{"compound": "rhombohedral Sr2TeCl2", "space_group": "R-3m", "system": "cell parameters taken from Sr2TeBr2", "method": "r2SCAN+D3(BJ)", "second-order elastic constant C33 [GPa]": 0.99, "second-order elastic constant C44 [GPa]": 1.69, "Poisson's ratio (Voigt–Reuss–Hill average)": 0.143}
{"compound": "LuAgO2", "space_group": "P63/mmc", "method": "BEEF-vdW", "second-order elastic constant C33 [GPa]": 253.9, "second-order elastic constant C44 [GPa]": 10.30, "Poisson's ratio (Voigt–Reuss–Hill average)": 0.361}
{"compound": "trigonal Hf4Si2CO", "space_group": "P-3m1", "method": "r²SCAN", "second-order elastic constant C33 [GPa]": 258.4, "second-order elastic constant C44 [GPa]": 118.3, "Poisson's ratio (Voigt–Reuss–Hill average)": 0.294, "aggregate compressional wave velocity VP [km/s]": 5.045, "polycrystalline transverse sound velocity [km/s]": 2.723, "elastic Debye temperature θD [K]": 366.9}
{"compound": "tetragonal GaPd6Mg", "space_group": "P4/mmm", "method": "GGA-PBEsol", "second-order elastic constant C33 [GPa]": 199.6, "second-order elastic constant C44 [GPa]": 77.19, "Poisson's ratio (Voigt–Reuss–Hill average)": 0.378}
{"compound": "trigonal PtRbCsC2", "space_group": "P3m1", "method": "HISS+SOC", "second-order elastic constant C33 [GPa]": 290.2, "second-order elastic constant C44 [GPa]": 5.16, "Poisson's ratio (Voigt–Reuss–Hill average)": 0.311}
{"compound": "rhombohedral HfSc8P6", "space_group": "R-3", "system": "P = 1.5 GPa", "method": "r²SCAN", "second-order elastic constant C33 [GPa]": 98.52, "second-order elastic constant C44 [GPa]": 61.88, "Poisson's ratio (Voigt–Reuss–Hill average)": 0.246, "aggregate compressional wave velocity VP [km/s]": 6.064, "polycrystalline transverse sound velocity [km/s]": 3.521, "elastic Debye temperature θD [K]": 427.5}
{"compound": "CaPd3Si2", "space_group": "P6/mmm", "method": "r²SCAN", "second-order elastic constant C33 [GPa]": 267.7, "second-order elastic constant C44 [GPa]": 60.97, "Poisson's ratio (Voigt–Reuss–Hill average)": 0.310, "aggregate compressional wave velocity VP [km/s]": 5.547, "polycrystalline transverse sound velocity [km/s]": 2.912, "elastic Debye temperature θD [K]": 376.6}
{"compound": "trigonal LiGeBiSe3", "space_group": "P3m1", "method": "LDA", "second-order elastic constant C33 [GPa]": 70.69, "second-order elastic constant C44 [GPa]": 27.59, "Poisson's ratio (Voigt–Reuss–Hill average)": 0.260, "aggregate compressional wave velocity VP [km/s]": 3.654, "polycrystalline transverse sound velocity [km/s]": 2.080, "elastic Debye temperature θD [K]": 244.1}
{"compound": "tetragonal ZnIrCa2C", "space_group": "P4/mmm", "method": "GGA-PBEsol", "second-order elastic constant C33 [GPa]": 413.0, "second-order elastic constant C44 [GPa]": 29.47, "Poisson's ratio (Voigt–Reuss–Hill average)": 0.266, "aggregate compressional wave velocity VP [km/s]": 4.877, "polycrystalline transverse sound velocity [km/s]": 2.753, "elastic Debye temperature θD [K]": 339.3}
{"compound": "rhombohedral Ca2BO3F", "space_group": "R-3c", "method": "HSE", "second-order elastic constant C33 [GPa]": 76.79, "second-order elastic constant C44 [GPa]": 2.73, "Poisson's ratio (Voigt–Reuss–Hill average)": 0.422}
{"compound": "tetragonal AuSc2Mg2", "space_group": "I4/mmm", "method": "GGA-PBEsol", "second-order elastic constant C33 [GPa]": 74.76, "second-order elastic constant C44 [GPa]": 49.70, "Poisson's ratio (Voigt–Reuss–Hill average)": 0.265, "aggregate compressional wave velocity VP [km/s]": 4.465, "polycrystalline transverse sound velocity [km/s]": 2.526, "elastic Debye temperature θD [K]": 302.0}
{"compound": "tetragonal IrFeYSi2", "space_group": "I-4m2", "method": "GGA-PBEsol", "second-order elastic constant C33 [GPa]": 280.7, "second-order elastic constant C44 [GPa]": 103.5, "Poisson's ratio (Voigt–Reuss–Hill average)": 0.256, "aggregate compressional wave velocity VP [km/s]": 6.006, "polycrystalline transverse sound velocity [km/s]": 3.438, "elastic Debye temperature θD [K]": 457.1}
{"compound": "Lu2Pt5Si2", "space_group": "P4/mmm", "method": "HSE", "second-order elastic constant C33 [GPa]": 291.1, "second-order elastic constant C44 [GPa]": 96.40, "Poisson's ratio (Voigt–Reuss–Hill average)": 0.331, "aggregate compressional wave velocity VP [km/s]": 4.171, "polycrystalline transverse sound velocity [km/s]": 2.096, "elastic Debye temperature θD [K]": 273.9}
{"compound": "tetragonal GaRh2YGe", "space_group": "P4/nmm", "system": "cell parameters taken from YRh2GaSi", "method": "GGA-PBEsol", "second-order elastic constant C33 [GPa]": 226.7, "second-order elastic constant C44 [GPa]": 44.38, "Poisson's ratio (Voigt–Reuss–Hill average)": 0.395, "aggregate compressional wave velocity VP [km/s]": 5.130, "polycrystalline transverse sound velocity [km/s]": 2.139, "elastic Debye temperature θD [K]": 282.2}
{"compound": "hexagonal Bi2NiV6", "space_group": "P-62m", "method": "r²SCAN", "second-order elastic constant C33 [GPa]": 170.2, "second-order elastic constant C44 [GPa]": 44.61, "Poisson's ratio (Voigt–Reuss–Hill average)": 0.369, "aggregate compressional wave velocity VP [km/s]": 4.553, "polycrystalline transverse sound velocity [km/s]": 2.074, "elastic Debye temperature θD [K]": 276.1}
{"compound": "tetragonal AgNbSi2", "space_group": "P4/nmm", "method": "r²SCAN", "second-order elastic constant C33 [GPa]": 221.2, "second-order elastic constant C44 [GPa]": 82.22, "Poisson's ratio (Voigt–Reuss–Hill average)": 0.273, "aggregate compressional wave velocity VP [km/s]": 6.189, "polycrystalline transverse sound velocity [km/s]": 3.457, "elastic Debye temperature θD [K]": 458.8}